- amorphous SiO2 with 4.1 OH per 100 Å² of surface, tetrakis(dimethylamido)titanium adsorbed on a full inhibitor layer of acetic acid (bound by AcOH + OH* → C2H3O2* + H2O; 3.4 per nm²), slab cell with a surface area of 1.45 nm²: transition-state theory on r²SCAN+rVV10 (remark: not checked against measurements; one patch of a glass that a learned potential made; the slab has a lower form; with estimated vibrations) molecular desorption activation energy from the local Arrhenius slope at 250 °C 0.62 eV, log10 A (s⁻¹), molecular desorption, 250 °C 18.8, log10 of the molecular desorption rate constant in s⁻¹ at 150 °C 11.4, log10 of the molecular desorption rate constant in s⁻¹ at 250 °C 12.9